Within HSE06, K₃Ba₆Bi₂SbO₃ (space group C2/m) is found to have a calculated minimum direct band gap of 0.744 eV and a m_h* (harmonic average over directions) of 0.199 m_e.
Within GLLB-SC, a two-dimensional crystal of cadmium chloride is found to have a calculated minimum direct band gap of 6.657 eV.
Within rVV10, CHF₃ (space group P6₃) (P = 8 GPa) is found to have a calculated minimum direct band gap of 9.935 eV.
zinc metagermanate ilmenite (ε_biax = -2.25% in the (112̄0) plane) was studied in rMGGAC, where its calculated minimum direct band gap equals 3.659 eV.
C₅H₇Cl₂N₅ (space group Pnma) was studied in sX-LDA, where its calculated minimum direct band gap equals 3.643 eV.
Cu₂CdIn₂Se₅ (space group Cm) was studied in HSE06, where its calculated minimum direct band gap equals 0.625 eV and its m_h* (harmonic average over directions) equals 0.273 m_e.
Within r²SCAN+D3(BJ), arsenic pentachloride (space group P2₁/c) is found to have a calculated minimum direct band gap of 1.481 eV.
Within SCAN, UCdO₄ (space group Cmmm) is found to have a calculated minimum direct band gap of 2.368 eV.
Ba2GaO3Br (space group P4/nmm) (at 9 GPa) was studied in r²SCAN, where its calculated minimum direct band gap equals 2.999 eV.
La₃CuSnS₇ (space group P6₃) was studied in sX-LDA, where its calculated minimum direct band gap equals 2.809 eV.
SbSe2 (space group C2/m) (started as C2) was studied in r²SCAN+D3(BJ), where its calculated minimum direct band gap equals 0.993 eV.
Within evGW0@r²SCAN, MgTiBr₆ (space group R3̄) is found to have a calculated minimum direct band gap of 3.240 eV.
Within HSE06, KNaCu2TeSe (space group P-3m1) (+3.6% shear strain between [11-20] and [1-100]) is found to have a calculated minimum direct band gap of 0.730 eV.
Within optPBE-vdW, GaIn3AlN5 (space group R3m) is found to have a calculated minimum direct band gap of 0.206 eV.
NaInSnF₆ (space group P312) was studied in TASK, where its calculated minimum direct band gap equals 4.633 eV.
Ga₇As₆Sb (space group R3m) was studied in HSE06, where its calculated minimum direct band gap equals 0.470 eV.